1. Ru(Me-amd)2(CO)2 adsorbed on Ru(10-15) precovered with 5.9 Al per nm², 1.69 nm² cell, Me-amd: N,N'-dimethylacetamidinate: RPBE//rev-vdW-DF2 (remark: the same calculation in rev-vdW-DF2 missed its lab check on clean surfaces; an adsorbed state may be short-lived; the clean surface was searched harder than the layer; it binds differently on the clean surface) coverage-induced change in adsorption energy from the clean surface (positive if weaker) 0.84 eV